Simulation summary

Compound, Symmetry, System, measured, Functional, Result
C40 CrSi2, P6222, -, formation enthalpy = -80 kJ/mol (298 K), SevenNet-l3i5 (machine-learned potential), ΔE_f -0.4 eV per atom
cubic GePtZr, "F-43m, No. 216", at a pressure of 6 GPa, -, GW (G0W0 from PBEsol), theoretical minimum vertical band gap 2.456 eV